When the vapor-phase conversion of Pt(CH<sub>3</sub>)<sub>2</sub>(CO)<sub>2</sub> into PtH(GeH<sub>3</sub>)(CH<sub>3</sub>)<sub>2</sub>(CO)<sub>2</sub> via GeH<sub>4</sub> oxidative addition is calculated with ωB97X-D3(BJ), the d(Ge–H) of the broken bond in the product is 2.72 Å, the Ge-H Mayer BO (cleaved bond, product) is 0.09, the newly formed Pt–Ge bond distance in the product is 2.42 Å, the Mayer bond order between the newly bonded Pt and Ge atoms in the product is 0.74, the newly formed Pt–H bond distance in the product is 1.63 Å and the Mayer bond order between the newly bonded Pt and H atoms in the product is 0.72.

We ran ωB97X-D3(BJ) on the transition state of the gas-phase oxidative addition WCp2 + GeH4 → WH(GeH3)Cp2 (triplet pathway) and found that its distance between the Ge and H atoms of the bond being broken is 1.72 Å, its MBO of the breaking Ge–H bond is 0.51, its r_W–Ge (forming bond) is 2.82 Å, its Mayer's bond order for the nascent tungsten-germanium bond is 0.50, its r_W–H (forming bond) is 1.94 Å and its Mayer's bond order for the nascent tungsten-hydrogen bond is 0.39.

When the intermediate in the aqueous cleavage of the Ge-H bond of GeH(SiH3)2-H (a cluster model of SiGe) by OH⁻ with N(CH3)4⁺ (3 further explicit waters, etchant at 1 mol/L, its parts already together, direct path with no adduct; at this point: with the bond broken and a new group on the center) is calculated with B3LYP-D4/C-PCM, the length of the Ge–H bond to the leaving group is 3.477 Å, the new Ge–O bond length is 1.830 Å and the ∠(new ligand–central atom–leaving group) is 40 °.